Calculated properties

## La2Ni3PtSn4 (P-4m2)
DFT (r2SCAN) results
EFG tensor eigenvalue V_zz for Pt: -2.06 ×10²¹ V/m²
Pt quadrupolar asymmetry parameter η_Q: 0.00

## Cs₂RuBr₂Cl₄ (I4/mmm)
r²SCAN with spin–orbit coupling results
m_orb(Ru) for M ∥ c: 0.140 μ_B
m_orb(Br) for M ∥ c: 0.023 μ_B
m_orb(Cl) for M ∥ c: 0.007 μ_B
μ_orb of Cl (spins ∥ a): 0.009 μ_B

## cubic Nb₃Ge (100)/tetragonal NbP (001) interface
r²SCAN+rVV10 results
remark: the work of separation and contact potential missed their lab checks
work of separation per unit area: 2.90 J/m2
contact potential V_c: -0.92 eV

## silver(I) oxalate (P2₁/c)
GW (G0W0@r²SCAN) results
calculated smallest direct gap: 5.01 eV
quasiparticle renormalization factor Z at the VBM: 0.76
Z(CBM): 0.80
calculated band gap in the presence of spin-orbit coupling: 4.93 eV
calculated smallest same-k valence-to-conduction gap with SOC: 4.99 eV

## rhombohedral perovskite LAO, V_Al-Ca_La complex
PBE0 results
remark: the host may rearrange around Ca_La–v_Al(0); a level of Ca_La–v_Al may be missing
(0/4-) thermodynamic transition level above the valence band edge: 1.82 eV

## SrPtP (P-6m2)
DFT (r2SCAN) results
visible transmittance T_vis at a film thickness of 10 nm: 45 %

## Mg₂Ti₃O₈ (P6₃mc), Nb_Ti, under the most favorable growth conditions for the defect
r²SCAN with HSE06 band edges results
remark: further charges may be stable
formation energy ΔE_f with the Fermi level at the center of the bandgap: -1.21 eV

## Hf₃Co₂Zn₃ (P-62m)
r²SCAN with spin–orbit coupling results
magnetocrystalline anisotropy constant: -0.64 MJ/m³
magnetic anisotropy ΔE: -0.26 meV per magnetic atom